First-principles data

- scission of surface-bound Al(CH₃)₂Cl into surface-bound Al(CH₃)Cl and CH₃ on the Al/Co termination of CoAl(110): harmonic transition-state theory on RPBE//rev-vdW-DF2 (remark: it probably has a faster way to split) log10 of the forward rate coefficient in s⁻¹ at 200 °C 8.6, log10 of the forward rate coefficient in s⁻¹ at 300 °C 9.2, log10 of the forward rate coefficient in s⁻¹ at 400 °C 9.6, log10 of the reverse rate coefficient in s⁻¹ per surface site at 300 °C, for unit coverages of the reacting species 4.9, log10 of the reactive sticking probability at 300 °C -3.9
- gas-phase reaction Al(CH3CH(CH3)O)(CH3)2 + B(OH)(OSiH3)2 → Al(OB(OSiH3)2)(CH3)2 + CH3CH(CH3)OH, second reactant: a molecular model of boron's hydroxyl; surface modeled: silica: ωB97X-D3(BJ) length of the reacting Al–O bond in the first reactant 1.70 angstrom, Mayer bond order of the first reactant's reacting aluminum–oxygen bond 1.14, Hirshfeld partial charge on the Al atom of the first reactant 0.61 e, d(H–O) of the reacting bond in the second reactant 0.96 angstrom, second-reactant Mayer bond order for the H–O bond that undergoes reaction 0.91
- fluorinated β-Ga₂O₃(010) with 11.6×10¹⁴ F/cm², reaction Ga(HCOO)2* + F* + HCOOH(g) → Ga(HCOO)3* + HF(g) at a top Ga atom (originally bonded to 3 F and 2 O), 1.37 nm² supercell: ωB97M-V//r²SCAN+rVV10 (remark: not checked against measurements; a state may be metastable; the surface is metastable, as it has a lower form) energy of reaction for ligand uptake 0.10 eV
- gaseous SiOI, name: iodooxosilicon: ωB97X-D3(BJ) ZPVE 0.109 eV
- (0001) face of beta-Si₃N₄ bearing 6.0 NH₂ and 6.0 NH species per square nanometre, C atom (in C2H7AlN; bonded to 2 H, C and Al) of the adsorbed product of the step N-AlEt2* + NH3 → N-AlEt(NH2)* + C2H6 (earlier: AlEt3 monomer binds at N-H and loses Et as C2H6), adsorption density 0.67 nm⁻²: HSE06 ΔSCF on r²SCAN+rVV10 geometries (remark: its lab check passed, but had no case like this; the product may have lower forms) C 1s XPS binding energy referred to the vacuum level of the surface before adsorption and calibrated to a single measured peak 287.46 eV
- gas-phase reaction WEt6 → WEt5 + Et: PBE0-D3(BJ) W-L bond length in the reactant (L = leaving ligand, bound through C) 2.204 angstrom, cumulative Wiberg-Mayer bond order of the leaving ligand to the remaining fragment 0.81, relaxed stretching force constant of the bond being broken 167 N/m, QTAIM charge of the leaving ligand in the reactant -0.33 e, electronic dissociation energy to frozen fragments 247 kJ mol⁻¹
- CoSi2 [Fm-3m], fluorite-type structure, in compression along [111], other stresses relaxed: r2SCAN (remark: past the first instability in r2SCAN) length of the most stretched Si–Si bond at 19.3% compressive strain 2.898 angstrom, length of the most stretched Si–Si bond at 19.7% compressive strain 2.911 angstrom, length of the most stretched Si–Si bond at 20% compressive strain 2.922 angstrom, length of the most stretched Si–Si bond at 20.5% compressive strain 2.938 angstrom, length of the most stretched Si–Si bond at 21% compressive strain 2.957 angstrom, length of the most stretched Si–Si bond at 22% compressive strain 3.057 angstrom
- polar orthorhombic Hf₀.₅Zr₀.₅O₂ (space group 29) with a cation-site Si fraction of 6.25%, epitaxially strained to the (001) plane of the polar phase at -1% biaxial strain, in its own lowest-energy orientation, single Hf₁₅Zr₁₅Si₂O₆₄ SQS: r²SCAN+rVV10 (remark: not checked against measurements) shortest axis of the pseudocubic unit cell 4.973 angstrom, intermediate axis length of the pseudocubic unit cell 5.044 angstrom, pseudocubic long-axis length 5.241 angstrom
- m-ZrO₂, C interstitial defect, charge +3, spin 1/2, about C1 symmetry, nucleus: O with 1 C at 1.39 Å and 3 Zr at 2.26 to 2.32 Å, 1.39 Å from the atom with the most spin: HSE06 (remark: this charge is never the stable one) integrated p spin density inside the atomic PAW sphere 0.051 electrons
- quartz (SiO₂) [P3₂21, No. 154], complex formed by Zr replacing Si and a Si-site vacancy, defect charge of 0: r2SCAN Si Bader charge (one atom, 3.2 Å from the defect center) 3.21 e, average partial charge from Bader analysis of 2 silicon atoms 3.4 Å away from the defect center 3.21 e, average partial charge from Bader analysis of 2 oxygen atoms 3.6 Å away from the defect center -1.62 e, O Bader charge (one atom, 3.8 Å from the defect center) -1.61 e, O Bader charge (one atom, 3.9 Å from the defect center) -1.61 e, Si Bader charge (one atom, 4.0 Å from the defect center) 3.22 e
- gas-phase dissociative ionization e⁻ + Ir(CO)(PMe3) → Ir(CO) + PMe3⁺ + 2 e⁻: r²SCAN-D4//ωB97X-D3(BJ) (remark: not checked against measurements) Eth (thermochemical, 0 K) 9.93 eV
- bare C54-phase TiSi₂(001), N atom (bonded to H, C and N, and to Ti of the surface) of intact adsorbed benzotriazole, adsorption density 0.64 nm⁻²: r²SCAN ΔSCF on r²SCAN+rVV10 geometries (remark: its lab check passed, but had no case like this; the thin slab distorts; the surface is metastable, as it has a lower form) N 1s binding energy (referenced to the Fermi level, calibrated to one measured line) 400.71 eV
- gaseous ZrCl3(NSi2H6)⁻, doublet, anion of: trichloro(disilylamido)zirconium: ωB97X-D3(BJ) zirconium–chlorine distance (centre to ligand) 2.436 angstrom, Zr–N interatomic distance 2.106 angstrom, Cl-Zr-Cl bond angle (min.) 102 degrees, largest Cl–Zr–Cl bond angle 129 degrees, smallest angle subtended at zirconium by its chlorine and nitrogen neighbours 94 degrees, largest chlorine–zirconium–nitrogen bond angle 130 degrees
- hydroxylated monoclinic HfO2(-111), with 2.3 terminal OH and 2.3 bridging OH per nm², gain peak (mostly the symmetric C-O stretch of O bonded to C and Hf) in the infrared difference spectrum (after less before, reacting groups only, field normal to the surface, 20 cm-1 line width) of the step OH* + CF3COOH → O2CCF3* + H2O, 1.3 nm² cell: r²SCAN+rVV10 (remark: such values missed their lab check in r2SCAN+rVV10; the product may have lower forms) harmonic frequency ω 1462 cm⁻¹
- tetragonal Zr₂Si [I4/mcm, No. 140]: r²SCAN+rVV10//rev-vdW-DF2 (remark: not checked against measurements) harmonic formation free energy at 200 °C -0.831 eV/atom, harmonic formation free energy at 300 °C -0.825 eV/atom, harmonic formation free energy at 400 °C -0.820 eV/atom
- Ge dangling bond with two Ge and one O back bonds near the Ge(001)/HfO₂ interface, 0.4 Å into the Ge from interface 2, the lower (001) face of Ge against HfO2, total charge 0, reaction: Ge• + H2 → Ge-H + H: r2SCAN (remark: one path at one site in one model; the released atom ends up bonded, not free; more than one step, with one saddle converged; not checked against measurements) ETS − E(DB⁰) − E(H₂, gas) 0.81 eV